Calculated properties

At the HSE06 hybrid DFT level, the (110) surface of MnAu2Zn (Fm-3m) (6.6 Å film) shows a net spin moment of 1.2 μB/atom.
At the GGA-PBEsol level, the (001) face of Sr$_2$CuP$_2$O$_8$ (C2/m, monoclinic) (12.6-Å-thick slab) (remark: not the ground state) shows a net spin moment of 0.1 μB/atom.
According to HSE06 hybrid DFT, Fe4SiGe3 (R3) has a net spin moment of 1.1 μB/atom.
At the BEEF-vdW level, Ca3Ni2O6 (I4/mmm) shows a net spin moment of 0.2 μB/atom.
According to GGA-PBEsol, a (110) film of MnFe3PtPd (about 8 Å thick (on the ordered crystal's own axes), with Cr for the outermost Mn) (remark: doubtful) has a net spin moment of 0.9 μB/atom.
At the GGA-PBEsol level, a (110)-oriented film of PtAu$_3$ (≈8-Å-thick layer, film plane {100} in the underlying cubic frame, outermost Au exchanged for Fe) shows a net spin moment of 1.3 μB/atom.
According to MS-B86bl, a (10$\bar{1}$0)-oriented film of MnNi$_5$ (~7 Å slab cut parallel to the {11-20} planes of the hexagonal parent structure) has a net spin moment of 1.2 μB/atom.
According to TM, a (10-10) film of CoPd (about 9 Å thick ({211} on the underlying cubic axes)) has a net spin moment of 1.1 μB/atom.
According to r2SCAN meta-GGA, a (001)-oriented film of PtNi$_2$ (~11 Å thick, outermost Ni replaced by Fe) (remark: doubtful) has a net spin moment of 1.1 μB/atom.
According to GGA-PBEsol, FeIrMnGa (F$\bar{4}$3m, cubic) has a net spin moment of 1.5 μB/atom.
At the DFT-LDA level, the (100) face of FePd$_3$Cu (Cmcm, orthorhombic) (5.8-Å-thick slab) shows a net spin moment of 0.9 μB/atom.
According to r2SCAN meta-GGA, CrFe$_2$Ni$_5$ (I4/mmm, tetragonal) (remark: doubtful: it relaxed to a cell whose proportions differ from the given one's by over 8%) has a net spin moment of 1.7 μB/atom.
At the r2SCAN meta-GGA level, the (100) face of Na$_2$Fe$_2$OSe$_2$ (I4/mmm, tetragonal) (4.0-Å-thick slab) shows a net spin moment of 1.1 μB/atom.
At the GGA-PBEsol level, TaCo$_3$ (I4/mmm, tetragonal) shows a net spin moment of 0.5 μB/atom.
At the PBEsol+SOC level, FeCo$_3$Ni$_8$ (P$\bar{3}$1m, trigonal) shows a net spin moment of 1.0 μB/atom.
According to r2SCAN meta-GGA, a (100)-oriented film of SrCo$_2$Ga$_2$ (~10 Å thick, outermost Ga replaced by Sn) has a net spin moment of 0.5 μB/atom.